First-principles data

[r2SCAN] NbAl3 intermetallic in I4/mmm, no. 139, Bi on the Al site, most stable of the symmetry-inequivalent sites: Bi magnetic moment = 0 μ_B, Ω_rel = 10.8 Å³, shortest bismuth-aluminum distance = 2.84 Å, shortest bismuth-niobium distance = 2.90 Å